Computed values

crystal & case & theory & remark & distance between the attacked Hf and the leaving O [Å] & separation between the Hf under attack and the incoming molecule's S [Å] & distance between the S of the molecule and the transferred H [Å] & interatomic distance between the departing O and the migrating H [Å] \\
\hline
amorphous HfSiO$_{4}$ network & reaction Hf-O + H2S → Hf-SH + H-O of one molecule with one Hf-O bond, with the unreacted molecule adjacent to a single typical 2.02 Å bond, target Hf 6-fold coordinated by O, leaving O 3-fold by Hf at 113° and 147° to the bond & r2SCAN+rVV10 & a learned potential made the glass; other bonds change too & 2.02 & 4.39 & 1.34 & 2.96 \\